1. HF/HCl attack on the Si–N bond of Si(OSiH<sub>3</sub>)<sub>3</sub>–NHSiH<sub>3</sub> (SiON cluster model) in water, with 3 extra water molecules treated explicitly, 1 mol L⁻¹ preassembled etchant, via an associative pathway: ωB97M-V/SMD//B3LYP-D4 (remark: this method missed its lab check; ωB97M-V's Si-N barriers are far below those from measured etch rates) Gibbs free energy barrier at 25 °C (largest rise from the reactants or any preceding minimum) 33.9 kJ mol⁻¹, per-bond log10 TST rate (rate in s⁻¹) for 1 M preassociated etchant at T = 25 °C 6.8